DFT results

formula  case  method  remark  infrared intensity (per cell, field normal to the surface) [km/mol]
amorphous SiO2 with 4.1 OH per nm²  band of the bend of OH bonded to Si (mixed with the motion of the slab's own bonds; the 3rd highest in wavenumber of 3 such; one mode per cell) at the reacting site before the step O-H* + Si(nPr)(OMe)3 → O-Si(OMe)3* + C3H8, 1.5 nm² cell  GGA-PBEsol  not checked against measurements; one small patch, and a learned potential made the glass; less sure, as it couples to atoms that were held  14